PBE0-D3(BJ)//ωB97X-D3(BJ) predicts that the gas-phase dissociative ionization e⁻ + ZrCl4(OMe2) → ZrCl4⁺ + Me2O + 2 e⁻ (remark: not checked against measurements) has a minimum energy thermochemically required for the reaction at 0 K of 11.79 eV.
PBE0-D3(BJ)//ωB97X-D3(BJ) gives the gas-phase dissociative ionization e⁻ + GeHMe2Cl → GeHMeCl⁺ + CH3 + 2 e⁻ (remark: not checked against measurements) a minimum energy thermochemically required for the reaction at 0 K of 10.73 eV.